Calculated properties

thermal-mode ALD Mo on Mo(110) (precursor: MoCl₄, co-reactant: H₂) (doses: 10 Pa for 2 s then 100 Pa for 10 s, with 5 s purges) was studied in a mean-field microkinetic model on rev-vdW-DF2 (worse than guessing on published processes) (remark: this model missed its lab check; by-products leave only because the model's crowding weakens their binding; self-limited growth), where its net number of Mo atoms deposited per unit area per cycle at 400 °C equals 0.52 atoms/nm².